Calculated properties

formula & space group & theory & colour CIELAB (L*) & colour CIELAB (a*) & colour CIELAB (b*) & colour CIELAB (C*) \\
\hline
tetragonal Ti2CoB2 & No. 127 & DFT-r2SCAN & 76 & 0.00 & -2 & 2 \\
hexagonal MgZn3 & No. 194 & DFT-r2SCAN & 87 & 4 & -4 & 5 \\
Y2Rh5CuSi2 & P4/mbm & DFT-r2SCAN & 80 & 1 & 10 & 10 \\
tetragonal MgMoSn4 & No. 140 & DFT-r2SCAN & 77 & -2 & 0.00 & 2 \\
hexagonal HfNi3Ga2 & No. 194 & DFT-r2SCAN & 75 & 0.00 & 4 & 4 \\
tetragonal TaRhPt2 & No. 123 & DFT-r2SCAN & 82 & -1 & 2 & 2 \\
tetragonal Ta4MoIr5 & No. 123 & DFT-r2SCAN & 77 & -2 & -5 & 6 \\
rhombohedral Hf4C3S & No. 166 & DFT-r2SCAN & 65 & 5 & 8 & 9 \\
hexagonal Ti5CuSb3 & No. 193 & DFT-r2SCAN & 74 & 1 & 8 & 8 \\
monoclinic La3Zr2TaN6 & No. 12 & DFT-r2SCAN & 66 & 32 & 37 & 49 \\
La8AuAl2 & C2/m & DFT-r2SCAN & 84 & 0.00 & 0.00 & 0.00 \\
Sc2Pt2Ga3Ge & Cm & DFT-r2SCAN & 78 & 0.00 & 3 & 3 \\
orthorhombic strontium monofluoride & No. 70 & DFT-r2SCAN & 74 & 1 & 23 & 23 \\
monoclinic CaNiPaS4 & No. 11 & DFT-r2SCAN & 64 & 2 & 8 & 9 \\
OsBe4Si & F-43m & DFT-r2SCAN & 72 & 5 & -1 & 5 \\
cubic ZrAg2Zn & No. 216 & DFT-r2SCAN & 75 & -6 & 1 & 6 \\